Computed values

At the LAK on r²SCAN geometries level, an O atom (bonded to 3 In and 1 Zn; 3.13 Å from the defect) at an O vacancy holding two H (charge 0; as two H on metals; the missing O was bonded to 3 In and 1 Zn; nearest metals In at 1.9 Å, In at 2.5 Å, In at 2.5 Å, Zn at 2.6 Å and In at 3.6 Å) in amorphous In-Ga-Zn oxide (In:Ga:Zn = 5:1:3) (remark: such values missed their lab check; a learned potential made the glass) shows an electric quadrupole coupling constant C_Q of the O-17 nucleus of -1.86 MHz.